Simulation summary

An O atom (bonded to 1 Ga and 2 Zn; 3.83 Å from the defect) at an O vacancy holding two H (charge +2; as one H on metal and a hydroxyl; the missing O was bonded to 3 Ga; nearest metals Ga at 1.6 Å, Ga at 2.1 Å, Ga at 2.7 Å, Ga at 2.9 Å and In at 3.4 Å) in a-InGaZnO4 (cooling rate 3 K/ps) was studied in HSE06 on r²SCAN geometries (remark: such values missed their lab check; a learned potential made the glass; includes a lasting rearrangement of the glass; the sign means little, as η is near 1), where its ¹⁷O NMR quadrupolar coupling parameter C_Q equals -4.57 MHz.
Within harmonic transition-state theory on optB88-vdW//rev-vdW-DF2, Ir(CF3C(O)CC(CF3)O)(CO)2(ads) → Ir(CO)2(ads) + CF3C(O)CC(CF3)O(ads) on Ir(211) (remark: the same calculation in rev-vdW-DF2 missed its lab check on barriers) is found to have a 200 °C forward rate constant, log10(k/s⁻¹) of 11.8, a 300 °C forward rate constant, log10(k/s⁻¹) of 11.9, a 400 °C forward rate constant, log10(k/s⁻¹) of 12.0 and a log10 kb (s⁻¹ per site, unit coverages) at 300 °C of 3.5.